Simulation summary

We ran MS-PBEl on 1T'-tantalum(IV) telluride [C2/m, no. 12] and found that its density of states N(E) averaged over approximately EF ± 0.2 eV is 0.371 states/eV per atom.
When O2 Y3 [R-3m, no. 166] is calculated with DFT (r2SCAN), the average volume per atom is 18 A^3/atom.
When As6 Cu6 Hf2 Ta1 [P-31m, no. 162] (ε_biax = +3% in the (11-20) plane) is calculated with DFT (r2SCAN), the average volume per atom is 17 A^3/atom.
When C2H8MnN2O4Te2 [P21/c, no. 14] (at a pressure of 8 GPa) is calculated with B3PW91, the largest local spin magnetic moment μ_spin is 4.528 μ_B.
When ordered K0.5Na0.5NbO3 [Pmm2, no. 25] is calculated with DFT-PBEsol, the effective mass of electrons is 0.46 mₑ.
We ran DFT-PBEsol on Zn2SeTe [R3m] and found that its average volume per atom is 25 A^3/atom.
We ran PET-OMat-S (machine-learned potential) on Ca8 Cd1 Sn1 Zn6 [Cmmm, no. 65] and found that its bulk modulus B0 is 31 GPa.
When Cl4 Li1 Lu1 [I41/a, no. 88] (ε_biax = +2.4% in the (100) plane) is calculated with DFT (r2SCAN), the c is 13.26 Å, the density is 4.006 g cm⁻³, the mean NN distance is 2.426 Å, the shortest Li nearest-neighbour distance is 2.373 Å, the d_max from Li to its first coordination shell is 2.392 Å and the perpendicular strain ε⊥ along the (100) normal is -1.933 %.